With r2SCAN+rVV10, we obtain for MgCuSn (space group P-6m2) a volumetric mass density of 6.07 g cm⁻³, a ΔE vs. competing phases of 104 meV per atom, an atomization energy per atom of 3.21 eV per atom and an electronic DOS g(EF) of 0.16 per eV per atom.
With r2SCAN+rVV10, we obtain for ordered Cd0.5Zn0.5HfN2 (space group P3m1) a volumetric mass density of 9.63 g cm⁻³ and an atomization energy per atom of 5.57 eV per atom.